## S-substituted GaP (F-43m, 1.56% S occupancy on the P site, 3.9×10²⁰ cm⁻³), periodic array of neutral dopants, at the undoped r2SCAN lattice, no spin-orbit coupling
LAK on r2SCAN geometries results
remark: the same calculation in HSE06 missed its lab check; the sampled k-points may miss some valleys
EF relative to the VB edge: 2.372 eV
electron optical mass: 0.402 m₀
unscreened Drude plasma energy: 1.15 eV

## HfZrO4 (space group Pc), Sc on Hf's site next to Ti on Hf's site, polar orthorhombic phase, Hf and Zr in alternate (001) planes, charge -1, atom: Sc with 7 O at 2.05 to 2.34 Å, part of the defect
HSE06 ΔSCF on r2SCAN geometries results
remark: such values missed their lab check, which had only other elements
ΔEB(Sc 2p) relative to Sc_Hf (q = -1): 0.09 eV